At the r²SCANh level, BaY2(TeO3)4 in P-1 shows a net magnetization of 0.00 Bohr magnetons per atom.
At the r²SCAN+U level, Mn7SiO12 in I41/acd shows a net magnetization of 1.45 Bohr magnetons per atom.
According to PBEsol, Fe2P-type Pd2Ge has a net magnetization of 0.00 Bohr magnetons per atom.
According to r2SCAN, tetragonal SrCu2Si2 in I4/mmm has a net magnetization of 0.00 Bohr magnetons per atom.
At the HSE06+D3 level, orthorhombic Hg2CdTe3 in Imm2 shows a net magnetization of 0.00 Bohr magnetons per atom.
According to r²SCAN+rVV10, monoclinic TbOF in P21/c (remark: 4f moments left out) has a net magnetization of 0.00 Bohr magnetons per atom.
According to r2SCAN, tetragonal BaTbSb in I4/mmm (remark: 4f moments left out) has a net magnetization of 0.29 Bohr magnetons per atom.
At the HSE06 level, zinc-blende aluminum monophosphide shows a net magnetization of 0.00 Bohr magnetons per atom.
At the r²SCAN+rVV10 level, La2PdSe3 in Pnma shows a net magnetization of 0.00 Bohr magnetons per atom.
At the r²SCAN+rVV10 level, monoclinic SrReN3 in P21/c shows a net magnetization of 0.00 Bohr magnetons per atom.
According to r2SCAN, rhombohedral HfTi6Sn4 in R-3m (remark: the magnetic order is undecided) has a net magnetization of 0.00 Bohr magnetons per atom.
According to HSEsol, triclinic AsTeSe2 in P1 has a net magnetization of 0.00 Bohr magnetons per atom.
According to r2SCAN, orthorhombic Ca2BiMnO6 in Cmc21 has a net magnetization of 0.20 Bohr magnetons per atom.
At the r²SCAN+rVV10 level, tetragonal Ca4MnSe5 in I-4 (remark: the magnetic order is undecided) shows a net magnetization of 0.50 Bohr magnetons per atom.
According to r²SCAN+rVV10, MgCd3S4 in I-42m has a net magnetization of 0.00 Bohr magnetons per atom.
At the r²SCAN+U level, tetragonal CaCu2O4 in I41/amd shows a net magnetization of 0.00 Bohr magnetons per atom.